Calculated properties

Crystal, Symmetry, System, Theory, Remark, Total spin moment ms of the cell [μ_B], Maximum spin magnetic moment on a single atom [μ_B]
V3CrSe8, R-3m, "P substituting for Se (next to 1 Cr and 2 V), 1 in 16", HISS, -, 12.48, 3.065
2H-silicon carbide, -, "carbon-site selenium, sublattice concentration 1/36", r2SCAN meta-GGA, "doubtful: the moment doesn't fit the electron count, so bands are partly filled on this k-mesh", 1.112, 0.035